Computed values

compound  space group  case  functional  remark  result
D022 TaPd3  I4/mmm  -  r²SCAN + spin-orbit coupling  not checked against measurements  ballistic conductance per unit area across the (001) plane 0.429 ×10¹⁵ S/m²; ballistic conductance per unit area across the (100) plane 0.496 ×10¹⁵ S/m²; ballistic conductance per unit area across the (110) plane 0.537 ×10¹⁵ S/m²; ballistic conductance per unit area across the (101) plane 0.482 ×10¹⁵ S/m²; ballistic conductance per unit area across the (111) plane 0.525 ×10¹⁵ S/m²; ⟨G/A⟩ in the ballistic limit, averaged over all plane normals 0.490 ×10¹⁵ S/m²
SiHCl3 adsorbed on Si0.5Ge0.5(100)-(2×1), with one Cl on each dimer atom  -  coverage 0.82 per nm², intact  RPBE-D3//r²SCAN+rVV10  not checked against measurements; one random arrangement of the alloy  adsorption energy (negative if bound) -0.26 eV